| crystal | case | method | remark | O 1s binding energy shift in the initial-state approximation, relative to the O mean in the pristine film [eV] | initial-state O 1s core-level binding energy shift relative to the same atom in the defect-free structure [eV] |
|---|---|---|---|---|---|
| amorphous InGaZnO$_{4}$ | O atom (bonded to 1 In and 2 Ga; 3.90 Å from the defect) at interstitial H (charge +1; as a hydroxyl; nearest metals Ga at 2.4 Å, Zn at 2.5 Å, Zn at 2.7 Å, Zn at 2.8 Å and Ga at 3.0 Å) | DFT-r2SCAN | not checked against measurements; a learned potential made the glass; without the cell's charged background, about 0.2 eV higher per unit of positive charge; with the core hole its sign may differ | 0.64 | 0.18 |